Hf2VSe4Te2 (P3m1) | rVV10 (remark: without LO-TO splitting) | top optical phonon 235 cm-1